DFT results

Crystal, Case, Functional, Remark, Result
organosilicate glass (SiCOH) with CH3/Si = 1 (Si22C22O33H66 model), "one H2O molecule, at one cell's bottleneck, centred 1.65 Å from the nearest atom of the undisturbed glass, closest contact H to H 2.07 Å", transition-state theory on r2SCAN+rVV10, not checked against measurements; the glass is a bond-switching model; may hold only below about 10^4 Pa; a lower path may be missing; uncertain by an order of magnitude or more; a real film may be far more permeable, "log₁₀ gas permeability in mol·m/(m²·s·Pa), that cell, dilute limit, 25 °C -13.4"
"a-SiBCN (8 at.% H, Si28B24N54C8H10 supercell)", one Kr atom, transition-state theory on r2SCAN+rVV10, not checked against measurements; the glass is a bond-switching model; uncertain by an order of magnitude or more; a real film may be far more permeable, "log10 permeability in mol/(m s Pa) at 200 °C (dilute-gas limit, median of 5 cells) -38.1; log10 permeability in mol/(m s Pa) at 400 °C (dilute-gas limit, median of 5 cells) -31.0"
porous methylated silica glass (SiCOH) containing two CH3 groups per three Si (modeled by Si27C18O45H54), "one Cl2 molecule, at one cell's bottleneck, centred 2.71 Å from the nearest atom of the undisturbed glass, closest contact Cl to H 2.78 Å", transition-state theory on r2SCAN+rVV10, "not checked against measurements; the glass is a bond-switching model; for the intact gas, which may also react with the glass; what the saddle joins is unconfirmed; the barrier is only a lower bound for its path; uncertain by an order of magnitude or more; a real film may be far more permeable", "log₁₀ gas permeability in mol·m/(m²·s·Pa), that cell, dilute limit, 200 °C -12.1; log₁₀ gas permeability in mol·m/(m²·s·Pa), that cell, dilute limit, 400 °C -12.8"
amorphous SiOCN with 11% H (modelled as Si40O40N18C10H14), "one CH4 molecule, at one cell's bottleneck, in a ring of 7 Si, 2 N and 5 O atoms, centred 1.83 Å from the nearest atom of the undisturbed glass, closest contact H to O 1.96 Å", transition-state theory on r2SCAN+rVV10, not checked against measurements; the glass is a bond-switching model; uncertain by an order of magnitude or more; a real film may be far more permeable, "log₁₀ gas permeability in mol·m/(m²·s·Pa), that cell, dilute limit, 200 °C -49.1; log₁₀ gas permeability in mol·m/(m²·s·Pa), that cell, dilute limit, 400 °C -39.2"
glassy SiO2, one Cl2 molecule, transition-state theory on PBE0-D3(BJ) on r2SCAN+rVV10 geometries, not checked against measurements; a learned potential made the glass; uncertain by an order of magnitude or more; a real film may be far more permeable, "log10 permeability in mol/(m s Pa) at 200 °C (dilute-gas limit, median of 5 cells) -30.6; log10 permeability in mol/(m s Pa) at 400 °C (dilute-gas limit, median of 5 cells) -26.3; log10 permeability in mol/(m s Pa) at 900 °C (dilute-gas limit, median of 5 cells) -21.9"
H-free amorphous silicon oxycarbide with 9 at.% C (Si42C10O64 model), "one HCl molecule, at one cell's bottleneck, in a ring of 9 Si and 9 O atoms, centred 2.43 Å from the nearest atom of the undisturbed glass, closest contact H to O 2.16 Å", transition-state theory on r2SCAN+rVV10, "not checked against measurements; the glass is a bond-switching model; may hold only below about 10^4 Pa; for the intact gas, which may also react with the glass; the top is approximate, as no saddle converged; uncertain by an order of magnitude or more; a real film may be far more permeable", "log₁₀ gas permeability in mol·m/(m²·s·Pa), that cell, dilute limit, 25 °C -26.2"
"a-SiN:H ([H] = 20 at.%, cell composition Si44N62H26)", "one Ne atom, at one cell's bottleneck, in a ring of 6 Si and 6 N atoms, centred 1.66 Å from the nearest atom of the undisturbed glass, closest contact Ne to H 1.96 Å", transition-state theory on r2SCAN+rVV10, not checked against measurements; the glass is a bond-switching model; uncertain by an order of magnitude or more; a real film may be far more permeable, "log₁₀ gas permeability in mol·m/(m²·s·Pa), that cell, dilute limit, 25 °C -43.4; log₁₀ gas permeability in mol·m/(m²·s·Pa), that cell, dilute limit, 200 °C -32.5; log₁₀ gas permeability in mol·m/(m²·s·Pa), that cell, dilute limit, 400 °C -26.9"
amorphous fluorinated silicon oxide (SiOF) with 7 at.% fluorine (simulation cell Si36F8O68), one HF molecule, transition-state theory on rev-vdW-DF2 on r2SCAN+rVV10 geometries, not checked against measurements; the glass is a bond-switching model; may hold only below about 10^4 Pa; uncertain by an order of magnitude or more; a real film may be far more permeable; in some cells the gas only turns or shifts at the saddle, "log10 permeability in mol/(m s Pa) at 25 °C (dilute-gas limit, median of 5 cells) -15.6"
"amorphous Si46N32C26H28 (SiCN:H, [H] = 21 at.%)", "one H2 molecule, at one cell's bottleneck, in a ring of 9 Si, 4 C and 5 N atoms, centred 1.55 Å from the nearest atom of the undisturbed glass, closest contact H to H 1.71 Å", transition-state theory on r2SCAN+rVV10, "not checked against measurements; the glass is a bond-switching model; for the intact gas, which may also react with the glass; uncertain by an order of magnitude or more; a real film may be far more permeable", "log₁₀ gas permeability in mol·m/(m²·s·Pa), that cell, dilute limit, 25 °C -29.6; log₁₀ gas permeability in mol·m/(m²·s·Pa), that cell, dilute limit, 200 °C -23.6; log₁₀ gas permeability in mol·m/(m²·s·Pa), that cell, dilute limit, 400 °C -20.5"
phosphosilicate glass (PSG) with P:Si = 1:8 (Si32P4O74 model), one H2O molecule, transition-state theory on r2SCAN on r2SCAN+rVV10 geometries, "not checked against measurements; the glass is a bond-switching model; uncertain by an order of magnitude or more; a real film may be far more permeable; in some cells a lower path may be missing, or one of the path's saddles is unconfirmed, so the barrier may be too low", "log10 permeability in mol/(m s Pa) at 200 °C (dilute-gas limit, median of 5 cells) -20.1; log10 permeability in mol/(m s Pa) at 400 °C (dilute-gas limit, median of 5 cells) -18.7; log10 permeability in mol/(m s Pa) at 900 °C (dilute-gas limit, median of 5 cells) -17.1"
"a-SiO2 (1 OH per 6 Si, Si36O75H6 supercell)", one Ne atom, transition-state theory on rev-vdW-DF2 on r2SCAN+rVV10 geometries, "not checked against measurements; the glass is a bond-switching model; uncertain by an order of magnitude or more; a real film may be far more permeable; in some cells the top is approximate, as no saddle converged", "log10 permeability in mol/(m s Pa) at 25 °C (dilute-gas limit, median of 5 cells) -22.2; log10 permeability in mol/(m s Pa) at 200 °C (dilute-gas limit, median of 5 cells) -19.1; log10 permeability in mol/(m s Pa) at 400 °C (dilute-gas limit, median of 5 cells) -17.5"
"hydrogenated amorphous carbon (a-C:H, 36 at.% H, C96H54 cell)", one HCl molecule, transition-state theory on r2SCAN+rVV10, "not checked against measurements; the glass is a bond-switching model; may hold only below about 10^4 Pa; for the intact gas, which may also react with the glass; uncertain by an order of magnitude or more; a real film may be far more permeable; in some cells a lower path may be missing", "log10 permeability in mol/(m s Pa) at 25 °C (dilute-gas limit, median of 5 cells) -53.4"
glassy HfSiO4, one H2O molecule, transition-state theory on PBE0-D3(BJ) on r2SCAN+rVV10 geometries, "not checked against measurements; a learned potential made the glass; for the intact gas, which may also react with the glass; uncertain by an order of magnitude or more; a real film may be far more permeable; in some cells a lower path may be missing, or the barrier is only a lower bound for its path, or the gas only turns or shifts at the saddle, or one of the path's saddles is unconfirmed, so the barrier may be too low", "log10 permeability in mol/(m s Pa) at 200 °C (dilute-gas limit, median of 5 cells) -20.8; log10 permeability in mol/(m s Pa) at 400 °C (dilute-gas limit, median of 5 cells) -19.3; log10 permeability in mol/(m s Pa) at 900 °C (dilute-gas limit, median of 5 cells) -17.7"
glassy ZrO2, one N2 molecule, transition-state theory on PBE0-D3(BJ) on r2SCAN+rVV10 geometries, "not checked against measurements; a learned potential made the glass; for the intact gas, which may also react with the glass; uncertain by an order of magnitude or more; a real film may be far more permeable; in some cells one of the path's saddles is unconfirmed, so the barrier may be too low, or a lower path may be missing", "log10 permeability in mol/(m s Pa) at 25 °C (dilute-gas limit, median of 5 cells) -104.3; log10 permeability in mol/(m s Pa) at 200 °C (dilute-gas limit, median of 5 cells) -71.6; log10 permeability in mol/(m s Pa) at 400 °C (dilute-gas limit, median of 5 cells) -55.0"
"hydrogenated amorphous silicon carbide (a-SiC:H, 42 at.% H, Si40C44H60 cell)", one H2O molecule, transition-state theory on rev-vdW-DF2 on r2SCAN+rVV10 geometries, "not checked against measurements; the glass is a bond-switching model; may hold only below about 10^5 Pa; uncertain by an order of magnitude or more; a real film may be far more permeable; in some cells a lower path may be missing, or what the saddle joins is unconfirmed, or the barrier is only a lower bound for its path", "log10 permeability in mol/(m s Pa) at 25 °C (dilute-gas limit, median of 5 cells) -34.9"
Si32C16O48H32 supercell representing OSG (SiCOH) with one CH2 bridge per three oxygen bridges, "one Ar atom, at one cell's bottleneck, in a ring of 8 Si, 2 C and 6 O atoms, centred 1.72 Å from the nearest atom of the undisturbed glass, closest contact Ar to H 2.66 Å", transition-state theory on r2SCAN+rVV10, not checked against measurements; the glass is a bond-switching model; may hold only below about 10^5 Pa; uncertain by an order of magnitude or more; a real film may be far more permeable, "log₁₀ gas permeability in mol·m/(m²·s·Pa), that cell, dilute limit, 25 °C -24.5"
glassy Si4O5N2, "one CH4 molecule, at one cell's bottleneck, in a ring of 9 Si, 2 N and 7 O atoms, centred 1.94 Å from the nearest atom of the undisturbed glass, closest contact H to N 2.05 Å", transition-state theory on r2SCAN+rVV10, not checked against measurements; a learned potential made the glass; uncertain by an order of magnitude or more; a real film may be far more permeable, "log₁₀ gas permeability in mol·m/(m²·s·Pa), that cell, dilute limit, 25 °C -66.8; log₁₀ gas permeability in mol·m/(m²·s·Pa), that cell, dilute limit, 200 °C -48.0; log₁₀ gas permeability in mol·m/(m²·s·Pa), that cell, dilute limit, 400 °C -38.4; log₁₀ gas permeability in mol·m/(m²·s·Pa), that cell, dilute limit, 900 °C -28.6"
"amorphous Si36N22C28H54 (SiCN:H, [H] = 39 at.%)", one HCl molecule, transition-state theory on rev-vdW-DF2 on r2SCAN+rVV10 geometries, "not checked against measurements; the glass is a bond-switching model; for the intact gas, which may also react with the glass; uncertain by an order of magnitude or more; a real film may be far more permeable; in some cells what the saddle joins is unconfirmed, or the top is approximate, as no saddle converged, or the gas reacts beyond the saddle, or one of the path's saddles is unconfirmed, so the barrier may be too low", "log10 permeability in mol/(m s Pa) at 200 °C (dilute-gas limit, median of 5 cells) -23.5; log10 permeability in mol/(m s Pa) at 400 °C (dilute-gas limit, median of 5 cells) -20.9"
glassy Al2SiO5, one H2 molecule, transition-state theory on r2SCAN+rVV10, not checked against measurements; a learned potential made the glass; uncertain by an order of magnitude or more; a real film may be far more permeable, "log10 permeability in mol/(m s Pa) at 25 °C (dilute-gas limit, median of 5 cells) -37.0; log10 permeability in mol/(m s Pa) at 200 °C (dilute-gas limit, median of 5 cells) -28.3; log10 permeability in mol/(m s Pa) at 400 °C (dilute-gas limit, median of 5 cells) -23.8; log10 permeability in mol/(m s Pa) at 900 °C (dilute-gas limit, median of 5 cells) -19.2"
Si30C10O55H30 supercell representing OSG (SiCOH) with 1 terminal methyl per 3 Si, "one CO2 molecule, at one cell's bottleneck, centred 2.33 Å from the nearest atom of the undisturbed glass, closest contact O to H 2.23 Å", transition-state theory on r2SCAN+rVV10, not checked against measurements; the glass is a bond-switching model; may hold only below about 10^5 Pa; uncertain by an order of magnitude or more; a real film may be far more permeable, "log₁₀ gas permeability in mol·m/(m²·s·Pa), that cell, dilute limit, 25 °C -13.4"
glassy Al2O3, "one Ar atom, at one cell's bottleneck, in a ring of 6 Al and 6 O atoms, centred 0.88 Å from the nearest atom of the undisturbed glass, closest contact Ar to Al 2.22 Å", transition-state theory on r2SCAN+rVV10, not checked against measurements; a learned potential made the glass; bonds of the glass change; a lower path may be missing; uncertain by an order of magnitude or more; a real film may be far more permeable, "log₁₀ gas permeability in mol·m/(m²·s·Pa), that cell, dilute limit, 25 °C -106.3; log₁₀ gas permeability in mol·m/(m²·s·Pa), that cell, dilute limit, 200 °C -72.4; log₁₀ gas permeability in mol·m/(m²·s·Pa), that cell, dilute limit, 400 °C -55.2"
"a-SiOₓ (x = 1.5, Si44O66 model)", "one H2 molecule, at one cell's bottleneck, in a ring of 10 Si and 9 O atoms, centred 2.51 Å from the nearest atom of the undisturbed glass, closest contact H to O 2.22 Å", transition-state theory on r2SCAN+rVV10, not checked against measurements; the glass is a bond-switching model; uncertain by an order of magnitude or more; a real film may be far more permeable, "log₁₀ gas permeability in mol·m/(m²·s·Pa), that cell, dilute limit, 25 °C -14.2; log₁₀ gas permeability in mol·m/(m²·s·Pa), that cell, dilute limit, 200 °C -13.5; log₁₀ gas permeability in mol·m/(m²·s·Pa), that cell, dilute limit, 400 °C -13.1; log₁₀ gas permeability in mol·m/(m²·s·Pa), that cell, dilute limit, 900 °C -12.6"
"a-Si:H (10% H, H12Si108 cell)", one H2O molecule, transition-state theory on PBE0-D3(BJ) on r2SCAN+rVV10 geometries, "not checked against measurements; a learned potential made the glass; for the intact gas, which may also react with the glass; uncertain by an order of magnitude or more; a real film may be far more permeable; in some cells the gas is partly an ion, which semilocal DFT favours, or a lower path may be missing, or what the saddle joins is unconfirmed, or one of the path's saddles is unconfirmed, so the barrier may be too low", "log10 permeability in mol/(m s Pa) at 200 °C (dilute-gas limit, median of 5 cells) -42.8; log10 permeability in mol/(m s Pa) at 400 °C (dilute-gas limit, median of 5 cells) -34.8"
borophosphosilicate glass with three B and two P to 14 Si (modelled as Si28B6P4O75), one HCl molecule, transition-state theory on r2SCAN+rVV10, "not checked against measurements; the glass is a bond-switching model; may hold only below about 10^4 Pa; for the intact gas, which may also react with the glass; uncertain by an order of magnitude or more; a real film may be far more permeable; in some cells the gas reacts beyond the saddle, or the top is approximate, as no saddle converged", "log10 permeability in mol/(m s Pa) at 25 °C (dilute-gas limit, median of 5 cells) -32.2"